Computed values

[r2SCAN+rVV10] Ce2OBr3 (C2/m): ⟨V_Bader⟩(Ce) = 21.8 Å³, ⟨V_Bader⟩(O) = 14.4 Å³, ⟨V_Bader⟩(Br) = 35.2 Å³
[r2SCAN+U] MnRhSbO6 (C2/c): ⟨V_Bader⟩(Mn) = 8.4 Å³, ⟨V_Bader⟩(Rh) = 10.7 Å³, ⟨V_Bader⟩(Sb) = 9.0 Å³, ⟨V_Bader⟩(O) = 11.7 Å³
[DFT (r2SCAN)] Sc5Ni2Bi (I4/mcm): ⟨V_Bader⟩(Sc) = 13.9 Å³, ⟨V_Bader⟩(Ni) = 26.9 Å³, ⟨V_Bader⟩(Bi) = 42.5 Å³
[DFT (r2SCAN)] Mn2N (Cmcm): ⟨V_Bader⟩(Mn) = 11.5 Å³, ⟨V_Bader⟩(N) = 10.3 Å³
[DFT (r2SCAN)] Nb2FePd9 (P4/mmm): ⟨V_Bader⟩(Nb) = 12.7 Å³, ⟨V_Bader⟩(Fe) = 11.5 Å³, ⟨V_Bader⟩(Pd) = 16.0 Å³
[DFT (r2SCAN)] Co7Ni9 (Pm-3m): ⟨V_Bader⟩(Co) = 10.7 Å³, ⟨V_Bader⟩(Ni) = 11.1 Å³
[DFT (r2SCAN)] Co3Ni12Al (P4/mmm): ⟨V_Bader⟩(Co) = 10.3 Å³, ⟨V_Bader⟩(Ni) = 11.3 Å³, ⟨V_Bader⟩(Al) = 4.9 Å³
[DFT (r2SCAN)] Ta2VPd9 (P4/mmm): ⟨V_Bader⟩(Ta) = 13.0 Å³, ⟨V_Bader⟩(V) = 10.9 Å³, ⟨V_Bader⟩(Pd) = 16.1 Å³
[r2SCAN+rVV10] IrMoTe4 (P1): ⟨V_Bader⟩(Ir) = 18.9 Å³, ⟨V_Bader⟩(Mo) = 15.4 Å³, ⟨V_Bader⟩(Te) = 30.9 Å³
[DFT (r2SCAN)] Cr2FeNi (Cmm2): ⟨V_Bader⟩(Cr) = 12.1 Å³, ⟨V_Bader⟩(Fe) = 11.9 Å³, ⟨V_Bader⟩(Ni) = 12.2 Å³
[r2SCAN+rVV10] TlCe2Se6 (Immm): ⟨V_Bader⟩(Tl) = 30.9 Å³, ⟨V_Bader⟩(Ce) = 19.4 Å³, ⟨V_Bader⟩(Se) = 30.7 Å³
[DFT (r2SCAN)] YbNi3 (R-3m): ⟨V_Bader⟩(Yb) = 14.4 Å³, ⟨V_Bader⟩(Ni) = 13.7 Å³
[r2SCAN+U+rVV10] Ag3MnBr2Cl6 (P-1): ⟨V_Bader⟩(Ag) = 17.8 Å³, ⟨V_Bader⟩(Mn) = 9.8 Å³, ⟨V_Bader⟩(Br) = 31.1 Å³, ⟨V_Bader⟩(Cl) = 26.4 Å³
[DFT (r2SCAN)] BaTaNiS3 (P2_1/m): ⟨V_Bader⟩(Ba) = 24.2 Å³, ⟨V_Bader⟩(Ni) = 11.6 Å³, ⟨V_Bader⟩(Ta) = 13.2 Å³, ⟨V_Bader⟩(S) = 22.8 Å³
[r2SCAN+rVV10] K4Ce3InS8 (R-3m): ⟨V_Bader⟩(K) = 21.1 Å³, ⟨V_Bader⟩(Ce) = 20.3 Å³, ⟨V_Bader⟩(In) = 16.9 Å³, ⟨V_Bader⟩(S) = 33.6 Å³
[DFT (r2SCAN)] La3CuGe3 (Imm2): ⟨V_Bader⟩(La) = 25.1 Å³, ⟨V_Bader⟩(Cu) = 18.4 Å³, ⟨V_Bader⟩(Ge) = 27.2 Å³